Calculated properties

a single Mo adatom on Cu(100) with a quarter monolayer of N
functional: GGA-PBEsol
remark: the same calculation in r2SCAN+rVV10 missed its lab check on metal adatoms; the adatom is metastable, as it's lower once it enters or rearranges the surface; the added element's arrangement is assumed
adatom adsorption energy E_ads (gas-phase atom as zero, negative if bound): -5.736 eV